DFT results

Within MACE-MPA-0 (machine-learned potential), SrCaZr2N4 (space group Imma) is found to have a highest Gamma-point phonon wavenumber of the calculated cell of 624.4 cm⁻¹. orthorhombic Cs2CuMnI2Cl4 (space group Fmmm, no. 69) was studied in GGA-PBEsol, where its highest Gamma-point phonon wavenumber of the calculated cell equals 331.4 cm⁻¹ and its highest spin magnetic moment among all atomic sites equals 3.863 μB. monoclinic MnCrAl2B2 (space group C2/m, no. 12) was studied in PET-OMat-S (machine-learned potential), where its highest Gamma-point phonon wavenumber of the calculated cell equals 922.3 cm⁻¹ and its energy of mixing ΔE_mix (reference states: MnAlB and CrAlB, both in space group Cmmm) equals -6.376 meV per atom. cubic ZnTe was studied in GGA-PBEsol, where its highest Gamma-point phonon wavenumber of the calculated cell equals 183.9 cm⁻¹.